Simulation summary

Zn0.1875Cd0.8125Se/Cd0.1875Mg0.8125Se on Zn0.375Cd0.625Se(001) was studied in HSE06 + spin-orbit coupling, where its electron barrier from the first layer into the second equals 0.883 eV, its hole barrier from the first layer into the second equals 0.659 eV, its calculated first layer's gap equals 1.47 eV and its calculated second layer's gap equals 3.02 eV. Within HSE06 + spin-orbit coupling, the junction between GaAs0.8125P0.1875 and In0.3125Al0.6875P, pseudomorphic on GaAs(001) is found to have an electron barrier from the first layer into the second of -0.102 eV, a hole barrier from the first layer into the second of 0.730 eV, a calculated first layer's gap of 1.46 eV and a calculated second layer's gap of 2.09 eV. Within HSE06 + spin-orbit coupling, the junction between In0.375Ga0.625As0.875Sb0.125 and In0.25Al0.75As0.4375Sb0.5625, pseudomorphic on InP(001) is found to have an electron barrier from the first layer into the second of 0.900 eV, a hole barrier from the first layer into the second of -0.0505 eV, a calculated first layer's gap of 0.502 eV and a calculated second layer's gap of 1.35 eV. the junction between In0.5Al0.1875Ga0.3125As and In0.1875Al0.8125As0.8125Sb0.1875, pseudomorphic on InP(001) was studied in HSE06 + spin-orbit coupling, where its electron barrier from the first layer into the second equals 0.670 eV, its hole barrier from the first layer into the second equals 0.0892 eV, its calculated first layer's gap equals 0.931 eV and its calculated second layer's gap equals 1.69 eV. the junction between In0.6875Ga0.3125As and AlAs0.8125Sb0.1875, pseudomorphic on In0.25Ga0.75As(001) was studied in HSE06 + spin-orbit coupling, where its electron barrier from the first layer into the second equals 0.739 eV, its hole barrier from the first layer into the second equals 0.404 eV, its calculated first layer's gap equals 0.505 eV and its calculated second layer's gap equals 1.65 eV. the junction between In0.625Al0.25Ga0.125As and GaAs0.0625Sb0.9375, pseudomorphic on InP(001) was studied in HSE06 + spin-orbit coupling, where its electron barrier from the first layer into the second equals 0.676 eV, its hole barrier from the first layer into the second equals -0.912 eV, its calculated first layer's gap equals 0.924 eV and its calculated second layer's gap equals 0.688 eV. the junction between ZnTe and Zn0.25Cd0.75Se, pseudomorphic on Zn0.25Cd0.75Se(001) was studied in HSE06 + spin-orbit coupling, where its electron barrier from the first layer into the second equals -1.35 eV, its hole barrier from the first layer into the second equals 0.877 eV, its calculated first layer's gap equals 2.01 eV and its calculated second layer's gap equals 1.54 eV. Within HSE06 + spin-orbit coupling, the junction between In0.75Al0.1875Ga0.0625As and In0.1875Al0.8125As0.125Sb0.875, pseudomorphic on In0.875Al0.125As(001) is found to have an electron barrier from the first layer into the second of 1.05 eV, a hole barrier from the first layer into the second of -0.419 eV, a calculated first layer's gap of 0.651 eV and a calculated second layer's gap of 1.28 eV. the junction between GaAs0.0625Sb0.9375 and AlAs, pseudomorphic on In0.486Ga0.514As(110) was studied in HSE06 + spin-orbit coupling, where its electron barrier from the first layer into the second equals 0.0809 eV, its hole barrier from the first layer into the second equals 1.36 eV, its calculated first layer's gap equals 0.382 eV and its calculated second layer's gap equals 1.83 eV. Within HSE06 + spin-orbit coupling, the junction between In0.3125Ga0.6875As0.1875Sb0.8125 and AlSb, pseudomorphic on GaSb(001) is found to have an electron barrier from the first layer into the second of 0.768 eV, a hole barrier from the first layer into the second of 0.396 eV, a calculated first layer's gap of 0.292 eV and a calculated second layer's gap of 1.46 eV. the junction between Si0.0625Ge0.9375 and Si0.8125Ge0.1875, pseudomorphic on Si0.375Ge0.625(001) was studied in HSE06 + spin-orbit coupling, where its electron barrier from the first layer into the second equals -0.571 eV, its hole barrier from the first layer into the second equals 0.568 eV, its calculated first layer's gap equals 0.769 eV and its calculated second layer's gap equals 0.766 eV. Within HSE06 + spin-orbit coupling, the junction between Si0.78125Ge0.125Sn0.09375 and Si0.875Ge0.125, pseudomorphic on Si0.875Ge0.125(001) is found to have an electron barrier from the first layer into the second of 0.0123 eV, a hole barrier from the first layer into the second of 0.377 eV, a calculated first layer's gap of 0.681 eV and a calculated second layer's gap of 1.07 eV. InAs0.9375Sb0.0625/In0.375Al0.625As0.875Sb0.125 on InAs(001) was studied in HSE06 + spin-orbit coupling, where its electron barrier from the first layer into the second equals 0.745 eV, its hole barrier from the first layer into the second equals 0.0757 eV, its calculated first layer's gap equals 0.212 eV and its calculated second layer's gap equals 1.03 eV. the junction between Ge and Al0.1875Ga0.8125As, pseudomorphic on GaAs(110) was studied in HSE06 + spin-orbit coupling (remark: this method failed a lab check: barrier for electrons), where its electron barrier from the first layer into the second equals 0.100 eV. Within HSE06 + spin-orbit coupling, the junction between GaAs0.4375Sb0.5625 and GaAs0.75Sb0.25, pseudomorphic on InP(001) is found to have an electron barrier from the first layer into the second of -0.224 eV, a hole barrier from the first layer into the second of 0.132 eV, a calculated first layer's gap of 0.693 eV and a calculated second layer's gap of 0.600 eV. the junction between Zn0.3125Cd0.6875Te and Zn0.25Mg0.75Te, pseudomorphic on Zn0.375Cd0.625Te(001) was studied in HSE06 + spin-orbit coupling, where its electron barrier from the first layer into the second equals 0.631 eV, its hole barrier from the first layer into the second equals 0.584 eV, its calculated first layer's gap equals 1.40 eV and its calculated second layer's gap equals 2.62 eV.